With r2SCAN meta-GGA, we obtain for MoPt$_3$ (#59) a volume of 15.2 Å³ per atom. Calculations on delafossite CuGaO2 (R-3m) (temperature: 300, mass of: Ga, mass: 52.0) with Boltzmann equation in r²SCAN+U, with Ga's mass set to 52 yield a share of the lattice thermal conductivity that is tunnelling between modes at 300 K by the Boltzmann equation in r2SCAN+U, with one element's mass changed of 0.55 %, a share of the heat-carrying phonons' scattering that is by four-phonon collisions at 300 K by the Boltzmann equation in r2SCAN+U, with one element's mass changed of 14.0 %, a free path beyond which half of the heat is carried at 300 K by the Boltzmann equation in r2SCAN+U, with one element's mass changed of 89.0 nm, a lattice thermal conductivity along a at 300 K by the Boltzmann equation in r2SCAN+U, with one element's mass changed of 25.39 W/(m K), a lattice thermal conductivity along b at 300 K by the Boltzmann equation in r2SCAN+U, with one element's mass changed of 25.39 W/(m K) and a lattice thermal conductivity along c at 300 K by the Boltzmann equation in r2SCAN+U, with one element's mass changed of 45.52 W/(m K). Calculations on the LiO$_{21}$Ra$_3$Ta$_3$Ti$_5$ (201) surface (#36) with r2SCAN meta-GGA yield a surface energy of 1.12 J/m². With r²SCAN+U with the gap of HSE06, with independent particles, we obtain for Bi2NiO6 (P42/mnm) (gap: HSE06, wavelength: 279, period: 112, width: 34, height: 169) a film's refractive index n at 279 nm of 2.33 and a film's extinction coefficient k at 279 nm of 0.89. Calculations on Zr2Nb2C3 (R-3m) with r2SCAN meta-GGA yield a shear modulus of 142 GPa and a Young's modulus of 352 GPa. With r2SCAN meta-GGA, we obtain for the Au$_5$Mn (012) surface (#59) a surface energy of 1.17 J/m². Calculations on CrFeO$_8$P$_2$ (#11) with r²SCAN, with a whole hole yield a cross-section at the first peak of the O K edge with a whole hole of 0.342 Mb, a first peak of the O K edge with a whole hole of 532.54 eV, a first inflection of the O K edge with a whole hole of 530.9 eV and a tallest peak of the O K edge with a whole hole of 536.7 eV. Calculations on Ca$_6$O$_8$Ti (#225) with r²SCAN, from the elastic constants yield a longitudinal sound speed of a polycrystal of 8.13 km/s, a shear sound speed of a polycrystal of 4.85 km/s and a Debye temperature from the elastic constants of 664 K. With r2SCAN meta-GGA, we obtain for lanthanum fluoride (LaF$_3$) (#194) a formation energy of -4.49 eV per atom. Measurements on LaF3 (P-3c1) find a formation enthalpy of -405 kcal/mol (298 K). With Boltzmann equation in r²SCAN, we obtain for Ag2Pd14Te9 (I4/m) a share of the lattice thermal conductivity that is tunnelling between modes at 300 K by the Boltzmann equation in r2SCAN of 33.36 % and a mean width of the phonons, as a share of their frequency, at 300 K by the Boltzmann equation in r2SCAN of 4.34 %. With r2SCAN meta-GGA, we obtain for Ag$_2$MgSSe$_3$Si (#8) an electronic permittivity by r2SCAN of 5.98. With r2SCAN meta-GGA, we obtain for A15 AuZr$_3$ a formation energy of -0.37 eV per atom. Calculations on Cd$_5$Se$_4$Te (#156) with r²SCAN+rVV10 yield a density of 5.64 g/cm³, an energy above competing phases of 12 meV/atom and a cohesive energy of 2.67 eV/atom. With r2SCAN meta-GGA, we obtain for GeNiTa (#62) a magnetic moment of 0.00 μB per atom. Calculations on HP$_2$ (#12) with r²SCAN+rVV10 yield a volume of 16.9 Å³ per atom. With r2SCAN meta-GGA, we obtain for LiNiSn$_2$ (#160) a density of 6.43 g/cm³, an energy above competing phases of 45 meV/atom, a cohesive energy of 3.39 eV/atom and a states at Fermi level of 0.28 per eV per atom. Calculations on Nd2NiAl4Ge2 (I4/mmm) with r2SCAN meta-GGA yield a formation energy of -0.69 eV per atom. With PET-OMAD, anharmonic (SCPH), static frequency at 300 K, on a structure that the potential relaxed and DFT didn't, we obtain for AsAu$_2$CuO$_4$ (#1) (temperature: 300) a static frequency of the lowest optical mode at Γ at 300 K by SCPH in a learned potential of 46 cm⁻¹. Calculations on the PRhTa (112) surface (#62) with r2SCAN meta-GGA yield a surface energy of 1.72 J/m². With r²SCAN+rVV10, we obtain for MgGeP2 (I-42d) a density of 3.02 g/cm³, an energy above competing phases of 12 meV/atom and a cohesive energy of 3.64 eV/atom. As measured, MgGeP2 (sphalerite, F-43m) has a density of 2.92 g/cm³ (298 K, X-ray). Calculations on the AgAs$_2$LaZn (11$\bar{2}$0) surface (#156) with r2SCAN meta-GGA yield a surface energy of 0.75 J/m². Calculations on the Ni$_4$Sc$_3$Si$_4$ (114) surface (#71) (NM calculation) with r²SCAN+rVV10 yield a surface energy of 2.13 J/m². Calculations on AlCuSm (#189) with r2SCAN meta-GGA yield a bulk modulus of 81 GPa. Calculations on Ag$_2$SiTe$_4$Zn (#82) with G0W0@r²SCAN (with r²SCAN's spin-orbit coupling added) yield a calculated least direct gap by G0W0 with spin-orbit coupling of 1.51 eV and a calculated excess of the least direct gap over the band gap by G0W0 with spin-orbit coupling of 0.00 eV.